According to r2SCAN+rVV10, calcium phosphinate (No. 15) has an electron effective mass of 2.70 electron masses. At the HSE06 level, spodiosite-type Ca₂(PO₄)Cl shows a calculated band gap of 7.01 eV. According to r2SCAN+rVV10, C1 Ta2 Te2 (No. 164) has a wavelength (dip in reflectance) of 560 nm and a reflectance (dip in reflectance) of 35 %. At the HSE06 level, C₂₂H₁₃IO₂ (No. 2) shows a calculated band gap of 3.53 eV. At the r2SCAN+rVV10 level, Ca1 I1 Se1 Tl1 (No. 160) shows a nearest neighbours (Ca–Se) of 2.90 Å, a nearest neighbours (Tl–Se) of 3.14 Å and a nearest neighbours (Ca–I) of 3.19 Å. At the r2SCAN level, Ca2 Mg1 Zn9 (No. 166) shows a colour CIELAB (L*) of 89, a colour CIELAB (a*) of -2, a colour CIELAB (b*) of 3 and a colour CIELAB (C*) of 3. According to r2SCAN+rVV10, Bi2 Sc3 Se1 (No. 12) has a mean interband ε2 from 800 to 2500 nm of 11. According to HSE06, BaFe2CmO5 (P4/mmm) has a calculated band gap of 1.49 eV. According to r2SCAN, Sr2AuUS5 (Cmc21) has a formation energy of -1.70 eV per atom. At the r2SCAN level, Au4 La2 Sn1 Zn3 (No. 115) shows a field gradient Vzz (La) of 5.40 ×10²¹ V/m², a field gradient's asymmetry (La) of 0.33, a quadrupole coupling size (La) of 26.9 MHz, a highest NQR line (La) of 5.70 MHz, a field gradient Vzz (Sn) of -7.44 ×10²¹ V/m² and a field gradient's asymmetry (Sn) of 0.00. At the r2SCAN level, Ca3 Ge2 Pd1 Sn3 (No. 189) shows a shear modulus of 22.2 GPa, a Young's modulus of 59.3 GPa, a Poisson ratio of 0.34, a density of 5.67 g/cm³, a hydrostatic bulk modulus of 60.0 GPa and a universal anisotropy index of 2.1. According to r2SCAN, Nb2 Pt9 Zn1 (No. 123) has a reflectance (450 nm) of 62 %, a reflectance (550 nm) of 60 %, a reflectance (633 nm) of 59 % and a reflectance (650 nm) of 59 %. At the r2SCAN+rVV10 level, Cs3Zn(NO3)I4 (Pnma) shows an electron effective mass of 17.00 electron masses. According to r2SCAN, Mn1 Mo1 N4 Rb2 (No. 5) has a magnetic moment of 0.12 μB per atom. According to r2SCAN+U, Cl6 Li1 Mn1 Na2 (No. 1) has a mean Bader basin volume (Na) of 9.5 Å³, a mean Bader basin volume (Li) of 3.9 Å³, a mean Bader basin volume (Mn) of 9.7 Å³ and a mean Bader basin volume (Cl) of 31.9 Å³. According to r2SCAN, Ca8 Ga2 Si1 (No. 12) has a log moment slope with log volume of 0.88 and a hydrostatic bulk modulus of 26.8 GPa.